Simulation summary

Task: estimate the DFT (r2SCAN) result for an Co atom dissolved interstitially in amorphous GeS2 (for q = 0, averaged over cells with only the lowest-energy site of each counted) (remark: this method missed its lab check; a learned potential made the glass; the guest binds to a flaw of the glass in some cells).
Answer: nearest-neighbour distance from Co 2.24 Å

Task: estimate the DFT (PBEsol) result for Co solute substituting for Nb at the screw dislocation with Burgers vector 1/2⟨111⟩ in cubic Nb (space group Im-3m) (slip vector 1/2⟨111⟩, line sense along ⟨111⟩, one defect per 8.5 Å of dislocation length).
Answer: dNN(Co) at the dislocation core 2.67 Å, Löwdin Q(Co), core site 0.38 e, separation between the most favourable binding site and the centre of the dislocation core 8.9 Å and excess Voronoi volume of its most stable site in the clean dislocation core -0.6 %